First-principles data

Task: estimate the PET-OMat, harmonic, on a structure that the potential relaxed and DFT didn't result for monoclinic RhCoFeSbAs<sub>4</sub> (space group #9).
Answer: lowest Γ-point optical phonon frequency from a machine-learned potential (negative if imaginary) -70 cm-1, ML-potential frequency of the top Gamma-point phonon excluding the LO shift 302 cm-1, minimum phonon frequency over cell-doubling q-points with a machine-learned interatomic potential (negative values denote imaginary frequencies) -70 cm-1, wavenumber of the largest imaginary mode from a machine-learned force field (written as negative, 0 if absent) -70 cm-1 and MLIP maximum phonon frequency 302 cm-1

Q: What does DD-r2SCANH give for dmitryivanovite (Al<sub>2</sub>CaO<sub>4</sub>)?
A: The offset of the lowest direct gap above the band gap computed with DD-r²SCANH is 0.05 eV.